1. S8SnTi2Zr (P2): rev-vdW-DF2 average layer spacing d_avg 5.750 angstrom
2. Al3As2P (I-4m2), Be_{Al} (next to 4 As), substituted fraction x = 1/15: PBE calculated largest energy gap near the Fermi level 1.424 eV, calculated occupied-unoccupied gap 0.000 eV
3. 1T-HfS2 (P-3m1), sheet, 3 layers: HSE06@PBE E_vac − E_VBM 6.86 eV
4. C2SiTi (P63mc), (11-20) surface, 6.4-Å-thick slab: MACE-MPA-0 (machine-learned potential) surface energy γ 1.84 J/m2